First-principles data

Calculations on gaseous TaCl3(OMe) (name: trichloro(methoxo)tantalum) with binary-encounter-Bethe (BEB) theory on Hartree-Fock orbitals with an ωB97M-V threshold (remark: not checked against measurements; Hartree-Fock's electronic state may differ from DFT's) yield a total electron-impact ionization cross section at 50 eV of 15.9 Å², a total electron-impact ionization cross section at 70 eV of 17.0 Å², a total electron-impact ionization cross section at 100 eV of 16.6 Å², a total electron-impact ionization cross section at 200 eV of 13.2 Å², a total electron-impact ionization cross section at 500 eV of 7.79 Å² and a total electron-impact ionization cross section at 1000 eV of 4.73 Å².

Calculations on gaseous SnMe2(OMe) (name: methoxodimethyltin) with binary-encounter-Bethe (BEB) theory on Hartree-Fock orbitals with an ωB97M-V threshold (remark: not checked against measurements) yield a total electron-impact ionization cross section at 50 eV of 13.5 Å², a total electron-impact ionization cross section at 70 eV of 14.2 Å², a total electron-impact ionization cross section at 100 eV of 13.7 Å², a total electron-impact ionization cross section at 200 eV of 10.8 Å², a total electron-impact ionization cross section at 500 eV of 6.27 Å² and a total electron-impact ionization cross section at 1000 eV of 3.79 Å².

Calculations on gaseous W(OH)2 (name: dihydroxotungsten) with binary-encounter-Bethe (BEB) theory on Hartree-Fock orbitals with an ωB97M-V threshold (remark: not checked against measurements; Hartree-Fock's electronic state may differ from DFT's; a ground state's spin is unsure) yield a total electron-impact ionization cross section at 50 eV of 8.42 Å², a total electron-impact ionization cross section at 70 eV of 8.85 Å², a total electron-impact ionization cross section at 100 eV of 8.68 Å², a total electron-impact ionization cross section at 200 eV of 7.07 Å², a total electron-impact ionization cross section at 500 eV of 4.28 Å² and a total electron-impact ionization cross section at 1000 eV of 2.63 Å².

Calculations on gaseous W(C6H6)(CO)3 (name: (benzene)tricarbonyltungsten) with binary-encounter-Bethe (BEB) theory on Hartree-Fock orbitals with an ωB97M-V threshold (remark: not checked against measurements; Hartree-Fock's electronic state may differ from DFT's) yield a total electron-impact ionization cross section at 50 eV of 24.0 Å², a total electron-impact ionization cross section at 70 eV of 25.7 Å², a total electron-impact ionization cross section at 100 eV of 25.4 Å², a total electron-impact ionization cross section at 200 eV of 20.7 Å², a total electron-impact ionization cross section at 500 eV of 12.4 Å² and a total electron-impact ionization cross section at 1000 eV of 7.60 Å².

With binary-encounter-Bethe (BEB) theory on Hartree-Fock orbitals with an ωB97M-V threshold, we obtain for gaseous Rh(C5Me5)(C2H4) (name: (ethylene)(pentamethylcyclopentadienyl)rhodium) (remark: not checked against measurements; Hartree-Fock's electronic state may differ from DFT's) a total electron-impact ionization cross section at 50 eV of 33.0 Å², a total electron-impact ionization cross section at 70 eV of 35.0 Å², a total electron-impact ionization cross section at 100 eV of 34.1 Å², a total electron-impact ionization cross section at 200 eV of 27.2 Å², a total electron-impact ionization cross section at 500 eV of 16.0 Å² and a total electron-impact ionization cross section at 1000 eV of 9.74 Å².

Calculations on gaseous IrCp(CO)(NCMe) (name: (acetonitrile)(carbonyl)(cyclopentadienyl)iridium) with binary-encounter-Bethe (BEB) theory on Hartree-Fock orbitals with an ωB97M-V threshold (remark: not checked against measurements; Hartree-Fock's electronic state may differ from DFT's) yield a total electron-impact ionization cross section at 50 eV of 25.0 Å², a total electron-impact ionization cross section at 70 eV of 26.5 Å², a total electron-impact ionization cross section at 100 eV of 25.9 Å², a total electron-impact ionization cross section at 200 eV of 20.8 Å², a total electron-impact ionization cross section at 500 eV of 12.4 Å² and a total electron-impact ionization cross section at 1000 eV of 7.55 Å².

Calculations on gaseous Ni(C2Me2)(CO)2 (name: (2-butyne)dicarbonylnickel) with binary-encounter-Bethe (BEB) theory on Hartree-Fock orbitals with an ωB97M-V threshold (remark: not checked against measurements; its ionization threshold is unsure; Hartree-Fock's electronic state may differ from DFT's) yield a total electron-impact ionization cross section at 50 eV of 15.2 Å², a total electron-impact ionization cross section at 70 eV of 16.9 Å², a total electron-impact ionization cross section at 100 eV of 17.3 Å², a total electron-impact ionization cross section at 200 eV of 14.9 Å², a total electron-impact ionization cross section at 500 eV of 9.44 Å² and a total electron-impact ionization cross section at 1000 eV of 5.94 Å².

Calculations on gaseous MoCpBr (name: bromo(cyclopentadienyl)molybdenum) with binary-encounter-Bethe (BEB) theory on Hartree-Fock orbitals with an ωB97M-V threshold (remark: not checked against measurements; Hartree-Fock's electronic state may differ from DFT's) yield a total electron-impact ionization cross section at 50 eV of 19.0 Å², a total electron-impact ionization cross section at 70 eV of 19.7 Å², a total electron-impact ionization cross section at 100 eV of 19.0 Å², a total electron-impact ionization cross section at 200 eV of 14.9 Å², a total electron-impact ionization cross section at 500 eV of 8.64 Å² and a total electron-impact ionization cross section at 1000 eV of 5.22 Å².

Calculations on gaseous As(NH2) (name: amidoarsenic) with binary-encounter-Bethe (BEB) theory on Hartree-Fock orbitals with an ωB97M-V threshold (remark: not checked against measurements; a ground state's spin is unsure) yield a total electron-impact ionization cross section at 50 eV of 6.57 Å², a total electron-impact ionization cross section at 70 eV of 6.66 Å², a total electron-impact ionization cross section at 100 eV of 6.26 Å², a total electron-impact ionization cross section at 200 eV of 4.74 Å², a total electron-impact ionization cross section at 500 eV of 2.69 Å² and a total electron-impact ionization cross section at 1000 eV of 1.61 Å².

With binary-encounter-Bethe (BEB) theory on Hartree-Fock orbitals with an ωB97M-V threshold, we obtain for gaseous Mg(NMe2)2 (name: bis(dimethylamido)magnesium) (remark: not checked against measurements) a total electron-impact ionization cross section at 50 eV of 18.5 Å², a total electron-impact ionization cross section at 70 eV of 19.4 Å², a total electron-impact ionization cross section at 100 eV of 18.7 Å², a total electron-impact ionization cross section at 200 eV of 14.6 Å², a total electron-impact ionization cross section at 500 eV of 8.48 Å² and a total electron-impact ionization cross section at 1000 eV of 5.11 Å².

With binary-encounter-Bethe (BEB) theory on Hartree-Fock orbitals with an ωB97M-V threshold, we obtain for gaseous Mg(NMe2) (name: (dimethylamido)magnesium) (remark: not checked against measurements) a total electron-impact ionization cross section at 50 eV of 11.3 Å², a total electron-impact ionization cross section at 70 eV of 11.5 Å², a total electron-impact ionization cross section at 100 eV of 10.9 Å², a total electron-impact ionization cross section at 200 eV of 8.31 Å², a total electron-impact ionization cross section at 500 eV of 4.74 Å² and a total electron-impact ionization cross section at 1000 eV of 2.84 Å².

Calculations on gaseous Ga(dmae) (name: (2-dimethylaminoethoxo)gallium) with binary-encounter-Bethe (BEB) theory on Hartree-Fock orbitals with an ωB97M-V threshold (remark: not checked against measurements) yield a total electron-impact ionization cross section at 50 eV of 15.4 Å², a total electron-impact ionization cross section at 70 eV of 16.6 Å², a total electron-impact ionization cross section at 100 eV of 16.4 Å², a total electron-impact ionization cross section at 200 eV of 13.4 Å², a total electron-impact ionization cross section at 500 eV of 8.17 Å² and a total electron-impact ionization cross section at 1000 eV of 5.07 Å².

Calculations on gaseous Rh(allyl)(CO) (name: (allyl)(carbonyl)rhodium) with binary-encounter-Bethe (BEB) theory on Hartree-Fock orbitals with an ωB97M-V threshold (remark: not checked against measurements; Hartree-Fock's electronic state may differ from DFT's) yield a total electron-impact ionization cross section at 50 eV of 15.0 Å², a total electron-impact ionization cross section at 70 eV of 16.0 Å², a total electron-impact ionization cross section at 100 eV of 15.9 Å², a total electron-impact ionization cross section at 200 eV of 13.0 Å², a total electron-impact ionization cross section at 500 eV of 7.83 Å² and a total electron-impact ionization cross section at 1000 eV of 4.80 Å².

Calculations on gaseous Ru(NH2)2 (name: diamidoruthenium) with binary-encounter-Bethe (BEB) theory on Hartree-Fock orbitals with an ωB97M-V threshold (remark: not checked against measurements; Hartree-Fock's electronic state may differ from DFT's; a ground state's spin is unsure) yield a total electron-impact ionization cross section at 50 eV of 10.5 Å², a total electron-impact ionization cross section at 70 eV of 11.0 Å², a total electron-impact ionization cross section at 100 eV of 10.9 Å², a total electron-impact ionization cross section at 200 eV of 8.83 Å², a total electron-impact ionization cross section at 500 eV of 5.31 Å² and a total electron-impact ionization cross section at 1000 eV of 3.25 Å².

With binary-encounter-Bethe (BEB) theory on Hartree-Fock orbitals with an ωB97M-V threshold, we obtain for gaseous Ta(OH)4 (name: tetrahydroxotantalum) (remark: not checked against measurements; Hartree-Fock's electronic state may differ from DFT's) a total electron-impact ionization cross section at 50 eV of 9.97 Å², a total electron-impact ionization cross section at 70 eV of 11.1 Å², a total electron-impact ionization cross section at 100 eV of 11.3 Å², a total electron-impact ionization cross section at 200 eV of 9.69 Å², a total electron-impact ionization cross section at 500 eV of 6.04 Å² and a total electron-impact ionization cross section at 1000 eV of 3.75 Å².

With binary-encounter-Bethe (BEB) theory on Hartree-Fock orbitals with an ωB97M-V threshold, we obtain for gaseous GeH2(SMe2) (name: (dimethyl sulfide)dihydridogermanium) (remark: not checked against measurements) a total electron-impact ionization cross section at 50 eV of 13.9 Å², a total electron-impact ionization cross section at 70 eV of 14.1 Å², a total electron-impact ionization cross section at 100 eV of 13.2 Å², a total electron-impact ionization cross section at 200 eV of 9.93 Å², a total electron-impact ionization cross section at 500 eV of 5.58 Å² and a total electron-impact ionization cross section at 1000 eV of 3.33 Å².

Calculations on gaseous Hf(OH) (name: hydroxohafnium) with binary-encounter-Bethe (BEB) theory on Hartree-Fock orbitals with an ωB97M-V threshold (remark: not checked against measurements; its ionization threshold is unsure; Hartree-Fock's electronic state may differ from DFT's) yield a total electron-impact ionization cross section at 50 eV of 7.99 Å², a total electron-impact ionization cross section at 70 eV of 7.86 Å², a total electron-impact ionization cross section at 100 eV of 7.30 Å², a total electron-impact ionization cross section at 200 eV of 5.56 Å², a total electron-impact ionization cross section at 500 eV of 3.22 Å² and a total electron-impact ionization cross section at 1000 eV of 1.95 Å².

Calculations on gaseous Te(tBu)2 (name: bis(tert-butyl)tellurium) with binary-encounter-Bethe (BEB) theory on Hartree-Fock orbitals with an ωB97M-V threshold (remark: not checked against measurements) yield a total electron-impact ionization cross section at 50 eV of 25.6 Å², a total electron-impact ionization cross section at 70 eV of 26.7 Å², a total electron-impact ionization cross section at 100 eV of 25.5 Å², a total electron-impact ionization cross section at 200 eV of 19.7 Å², a total electron-impact ionization cross section at 500 eV of 11.4 Å² and a total electron-impact ionization cross section at 1000 eV of 6.83 Å².

Calculations on gaseous HfEt(NMe2)2 (name: bis(dimethylamido)(ethyl)hafnium) with binary-encounter-Bethe (BEB) theory on Hartree-Fock orbitals with an ωB97M-V threshold (remark: not checked against measurements; Hartree-Fock's electronic state may differ from DFT's) yield a total electron-impact ionization cross section at 50 eV of 25.0 Å², a total electron-impact ionization cross section at 70 eV of 26.3 Å², a total electron-impact ionization cross section at 100 eV of 25.4 Å², a total electron-impact ionization cross section at 200 eV of 20.1 Å², a total electron-impact ionization cross section at 500 eV of 11.7 Å² and a total electron-impact ionization cross section at 1000 eV of 7.09 Å².

Calculations on gaseous Rh(NH3) (name: amminerhodium) with binary-encounter-Bethe (BEB) theory on Hartree-Fock orbitals with an ωB97M-V threshold (remark: not checked against measurements; Hartree-Fock's electronic state may differ from DFT's) yield a total electron-impact ionization cross section at 50 eV of 9.38 Å², a total electron-impact ionization cross section at 70 eV of 9.57 Å², a total electron-impact ionization cross section at 100 eV of 9.21 Å², a total electron-impact ionization cross section at 200 eV of 7.37 Å², a total electron-impact ionization cross section at 500 eV of 4.42 Å² and a total electron-impact ionization cross section at 1000 eV of 2.71 Å².

With binary-encounter-Bethe (BEB) theory on Hartree-Fock orbitals with an ωB97M-V threshold, we obtain for gaseous Si(NMe2)2(OH) (name: bis(dimethylamido)(hydroxo)silicon) (remark: not checked against measurements) a total electron-impact ionization cross section at 50 eV of 18.6 Å², a total electron-impact ionization cross section at 70 eV of 19.9 Å², a total electron-impact ionization cross section at 100 eV of 19.6 Å², a total electron-impact ionization cross section at 200 eV of 15.7 Å², a total electron-impact ionization cross section at 500 eV of 9.26 Å² and a total electron-impact ionization cross section at 1000 eV of 5.62 Å².

With binary-encounter-Bethe (BEB) theory on Hartree-Fock orbitals with an ωB97M-V threshold, we obtain for gaseous ZrCl2(OMe) (name: dichloro(methoxo)zirconium) (remark: not checked against measurements; Hartree-Fock's electronic state may differ from DFT's) a total electron-impact ionization cross section at 50 eV of 13.6 Å², a total electron-impact ionization cross section at 70 eV of 14.4 Å², a total electron-impact ionization cross section at 100 eV of 14.1 Å², a total electron-impact ionization cross section at 200 eV of 11.2 Å², a total electron-impact ionization cross section at 500 eV of 6.59 Å² and a total electron-impact ionization cross section at 1000 eV of 4.00 Å².

With binary-encounter-Bethe (BEB) theory on Hartree-Fock orbitals with an ωB97M-V threshold, we obtain for gaseous SiH2(NEt2) (name: (diethylamido)dihydridosilicon) (remark: not checked against measurements) a total electron-impact ionization cross section at 50 eV of 15.9 Å², a total electron-impact ionization cross section at 70 eV of 16.8 Å², a total electron-impact ionization cross section at 100 eV of 16.2 Å², a total electron-impact ionization cross section at 200 eV of 12.7 Å², a total electron-impact ionization cross section at 500 eV of 7.34 Å² and a total electron-impact ionization cross section at 1000 eV of 4.42 Å².

Calculations on gaseous Ga(NH2)2 (name: diamidogallium) with binary-encounter-Bethe (BEB) theory on Hartree-Fock orbitals with an ωB97M-V threshold (remark: not checked against measurements) yield a total electron-impact ionization cross section at 50 eV of 7.66 Å², a total electron-impact ionization cross section at 70 eV of 8.15 Å², a total electron-impact ionization cross section at 100 eV of 8.01 Å², a total electron-impact ionization cross section at 200 eV of 6.59 Å², a total electron-impact ionization cross section at 500 eV of 4.11 Å² and a total electron-impact ionization cross section at 1000 eV of 2.59 Å².

Calculations on gaseous P(NMe2) (name: (dimethylamido)phosphorus) with binary-encounter-Bethe (BEB) theory on Hartree-Fock orbitals with an ωB97M-V threshold (remark: not checked against measurements) yield a total electron-impact ionization cross section at 50 eV of 11.4 Å², a total electron-impact ionization cross section at 70 eV of 11.8 Å², a total electron-impact ionization cross section at 100 eV of 11.2 Å², a total electron-impact ionization cross section at 200 eV of 8.65 Å², a total electron-impact ionization cross section at 500 eV of 4.97 Å² and a total electron-impact ionization cross section at 1000 eV of 2.99 Å².

Calculations on gaseous V(OH)2 (name: dihydroxovanadium) with binary-encounter-Bethe (BEB) theory on Hartree-Fock orbitals with an ωB97M-V threshold (remark: not checked against measurements; Hartree-Fock's electronic state may differ from DFT's) yield a total electron-impact ionization cross section at 50 eV of 6.36 Å², a total electron-impact ionization cross section at 70 eV of 7.03 Å², a total electron-impact ionization cross section at 100 eV of 7.20 Å², a total electron-impact ionization cross section at 200 eV of 6.24 Å², a total electron-impact ionization cross section at 500 eV of 3.95 Å² and a total electron-impact ionization cross section at 1000 eV of 2.48 Å².

With binary-encounter-Bethe (BEB) theory on Hartree-Fock orbitals with an ωB97M-V threshold, we obtain for gaseous TaO(OMe)2 (name: dimethoxooxotantalum) (remark: not checked against measurements; Hartree-Fock's electronic state may differ from DFT's) a total electron-impact ionization cross section at 50 eV of 12.4 Å², a total electron-impact ionization cross section at 70 eV of 13.6 Å², a total electron-impact ionization cross section at 100 eV of 13.7 Å², a total electron-impact ionization cross section at 200 eV of 11.4 Å², a total electron-impact ionization cross section at 500 eV of 6.99 Å² and a total electron-impact ionization cross section at 1000 eV of 4.31 Å².

Calculations on gaseous Hf(NH2)(NMe2)3 (name: amidotris(dimethylamido)hafnium) with binary-encounter-Bethe (BEB) theory on Hartree-Fock orbitals with an ωB97M-V threshold (remark: not checked against measurements; Hartree-Fock's electronic state may differ from DFT's) yield a total electron-impact ionization cross section at 50 eV of 28.2 Å², a total electron-impact ionization cross section at 70 eV of 30.1 Å², a total electron-impact ionization cross section at 100 eV of 29.5 Å², a total electron-impact ionization cross section at 200 eV of 23.6 Å², a total electron-impact ionization cross section at 500 eV of 13.9 Å² and a total electron-impact ionization cross section at 1000 eV of 8.43 Å².

With binary-encounter-Bethe (BEB) theory on Hartree-Fock orbitals with an ωB97M-V threshold, we obtain for gaseous Sb(SiMe3)3 (name: tris(trimethylsilyl)antimony) (remark: not checked against measurements) a total electron-impact ionization cross section at 50 eV of 39.6 Å², a total electron-impact ionization cross section at 70 eV of 40.9 Å², a total electron-impact ionization cross section at 100 eV of 38.8 Å², a total electron-impact ionization cross section at 200 eV of 29.7 Å², a total electron-impact ionization cross section at 500 eV of 16.9 Å² and a total electron-impact ionization cross section at 1000 eV of 10.1 Å².

Calculations on gaseous Ga(PH3) (name: (phosphine)gallium) with binary-encounter-Bethe (BEB) theory on Hartree-Fock orbitals with an ωB97M-V threshold (remark: not checked against measurements) yield a total electron-impact ionization cross section at 50 eV of 9.51 Å², a total electron-impact ionization cross section at 70 eV of 9.28 Å², a total electron-impact ionization cross section at 100 eV of 8.48 Å², a total electron-impact ionization cross section at 200 eV of 6.31 Å², a total electron-impact ionization cross section at 500 eV of 3.67 Å² and a total electron-impact ionization cross section at 1000 eV of 2.26 Å².

Calculations on gaseous VCp (name: (cyclopentadienyl)vanadium) with binary-encounter-Bethe (BEB) theory on Hartree-Fock orbitals with an ωB97M-V threshold (remark: not checked against measurements; Hartree-Fock's electronic state may differ from DFT's) yield a total electron-impact ionization cross section at 50 eV of 14.4 Å², a total electron-impact ionization cross section at 70 eV of 14.8 Å², a total electron-impact ionization cross section at 100 eV of 14.2 Å², a total electron-impact ionization cross section at 200 eV of 11.2 Å², a total electron-impact ionization cross section at 500 eV of 6.63 Å² and a total electron-impact ionization cross section at 1000 eV of 4.04 Å².

With binary-encounter-Bethe (BEB) theory on Hartree-Fock orbitals with an ωB97M-V threshold, we obtain for gaseous SnMe2(NH2) (name: amidodimethyltin) (remark: not checked against measurements) a total electron-impact ionization cross section at 50 eV of 12.4 Å², a total electron-impact ionization cross section at 70 eV of 12.8 Å², a total electron-impact ionization cross section at 100 eV of 12.2 Å², a total electron-impact ionization cross section at 200 eV of 9.37 Å², a total electron-impact ionization cross section at 500 eV of 5.36 Å² and a total electron-impact ionization cross section at 1000 eV of 3.22 Å².